Within DFT-r2SCAN, MgSr2RaSi2O8 [P-3m1] is found to have a ⟨q_Bader⟩(Ra) of 1.65 e, a ⟨q_Bader⟩(Sr) of 1.63 e, a ⟨q_Bader⟩(Mg) of 1.78 e, a ⟨q_Bader⟩(Si) of 3.29 e and a ⟨q_Bader⟩(O) of -1.66 e.
La5Pb3As [P63/mcm] was studied in DFT-r2SCAN (remark: metallic, and in good metals electrons carry most of the heat), where its bulk modulus divided by modulus of rigidity equals 1.77, its longitudinal acoustic velocity equals 3.42 km/s, its transverse sound velocity equals 1.94 km/s, its average sound speed v_avg equals 2.16 km/s, its θ_Debye equals 199 K and its minimum lattice thermal conductivity equals 0.39 W/mK.
Within DFT-r2SCAN, the titanium technetium iron antimonide TiTcFeSb [F-43m] is found to have a Ti 3d orbital occupancy per atom of 2.9, a DOS-weighted average of E − E_VBM over occupied Ti 3d states of -2.52 eV, a Tc 4d orbital occupancy per atom of 6.6, a DOS-weighted average of E − E_VBM over occupied Tc 4d states of -2.57 eV, a Fe 3d orbital occupancy per atom of 7.1 and a DOS-weighted average of E − E_VBM over occupied Fe 3d states of -1.81 eV.
the sodium strontium uranium telluride Na2SrUTe4 [I-4m2] was studied in r2SCAN+rVV10, where its cell volume per atom equals 33.2 Å³ per atom.
the thallium dysprosium bismuth selenide Tl3DyBi2Se6 [C2/m] was studied in DFT-HSE06 (remark: 4f levels left out), where its computed electronic band gap equals 1.19 eV.
Within r2SCAN+rVV10 shifted to the HSE06 gap, C7H6CuN4 [Cmcm] is found to have a n(0) of 1.72, a high-frequency dielectric constant ε_∞ of 2.98, a RI at 589 nm of 1.76, a double refraction at long wavelengths of 0.218, a Δn at 589 nm of 0.245 and a constringence of 29.
BaTaSbO6 [P-31c] was studied in DFT-r2SCAN, where its ab-plane effective electron mass equals 0.53 mₑ.
Ce3SbSe2 [P-3m1] was studied in DFT-HSE06, where its computed electronic band gap equals 0.00 eV.
the strontium indium fluoride Sr2InF7 [P2_1/c] was studied in DFT-r2SCAN, where its density-of-states mass of conduction electrons equals 0.61 mₑ, its conduction band effective density of states N_c at 300 K equals 1.2e+19 cm⁻³, its energy difference between the first and second conduction bands equals 0.68 eV, its density of states effective mass of holes equals 26 mₑ, its effective density of states in the valence band at 300 K equals 3.4e+21 cm⁻³ and its energy separation ΔE to the next valence band equals 0.00 eV.
Within DFT-r2SCAN, the gadolinium ruthenium oxide Gd2RuO6 [C2/c] is found to have a V_zz(Ru) of -18.2 ×10²¹ V/m², a Ru-site field-gradient asymmetry parameter of 0.83, a magnitude of the Ru quadrupole coupling constant of 202 MHz and a highest ν_NQR(Ru) of 54.9 MHz.
Li2AgNiF6 [P1] was studied in r2SCAN+U, where its paramagnetic Curie–Weiss temperature equals -111 K.
Within DFT-r2SCAN, the platinum antimonide Pt7Sb [Fm-3m] is found to have a V_zz(Sb) of 0.00 ×10²¹ V/m².
the plutonium ruthenium silicide PuRuSi [Pnma] was studied in DFT-r2SCAN, where its Bader volume averaged over Pu sites equals 19.3 Å3, its Bader volume averaged over Ru sites equals 18.9 Å3 and its Bader volume averaged over Si sites equals 15.1 Å3.
Within DFT-r2SCAN, the Mössbauer signal from 119Sn nuclei in La-Ru-Sn compound La7Ru2Sn2 [Imm2] is found to have a tin isomer shift referenced to SnO2 or CaSnO3 of 1.91 mm/s, a quadrupole splitting ΔE_Q of Sn of 0.63 mm/s, a V_zz(Sn) of -6.91 ×10²¹ V/m² and a Sn-site field-gradient asymmetry parameter of 0.80.
Within r2SCAN+U, the cesium potassium cerium iodide CsK2CeI6 [R3] is found to have a magnetic moment per atom of 0.10 μB/atom.
Within DFT-r2SCAN, Ga5Sn [Immm] is found to have a free-carrier plasma frequency of 9.80 eV, an rms band velocity at the Fermi level of 12.9 ×10⁵ m/s, a resistivity–mean free path product (ρλ) of 6.94 ×10⁻¹⁶ Ω m², a lowest free-carrier plasma energy of 8.93 eV, a Drude plasma energy (maximum over directions) of 10.43 eV and a product of resistivity and electron mean free path along the most favourable axis of 6.26 ×10⁻¹⁶ Ω m².
Within DFT-r2SCAN, the strontium gold gallium silicide Sr2Au3Ga4Si2 [Cmmm] is found to have a Si 3p orbital occupancy per atom of 3.3 and an occupied Si 3p band centre relative to E_F of -3.05 eV.
Be4P6S18 [C2/m] was studied in DFT-HSE06, where its computed direct gap E_g^dir equals 2.79 eV and its computed E_g^SOC equals 2.75 eV.
Within DFT-r2SCAN, the Ti-Ta-Pd compound Ti5Ta2Pd [Fmm2] is found to have a free-carrier plasma frequency of 3.79 eV, an rms band velocity at the Fermi level of 2.96 ×10⁵ m/s, a resistivity–mean free path product (ρλ) of 11.1 ×10⁻¹⁶ Ω m², a lowest free-carrier plasma energy of 3.46 eV, a Drude plasma energy (maximum over directions) of 4.20 eV and a product of resistivity and electron mean free path along the most favourable axis of 8.99 ×10⁻¹⁶ Ω m².
Within DFT-r2SCAN, the Y-Pd-Ag compound Y3Pd8Ag [R3m] is found to have a ⟨ε_2^inter⟩ (800–2500 nm) of 45.
Sc2CoGa [Fm-3m] was studied in DFT-r2SCAN, where its free-carrier plasma frequency equals 1.86 eV, its rms band velocity at the Fermi level equals 2.54 ×10⁵ m/s and its resistivity–mean free path product (ρλ) equals 38.8 ×10⁻¹⁶ Ω m².
Within DFT-r2SCAN, the manganese tin sulfide Mn3Sn2S2 [R-3m] is found to have a log-log slope of magnetic moment versus volume of 0.77 and a bulk modulus under hydrostatic loading of 41.9 GPa.
the La-Au-Ga-Sn compound La2Au3Ga4Sn [P-4m2] was studied in DFT-r2SCAN, where its DOS at E_F with SOC equals 0.34 per eV per atom.
Within r2SCAN+rVV10, C13H15NO2 [P-1] is found to have a cell volume per atom of 8.5 Å³ per atom.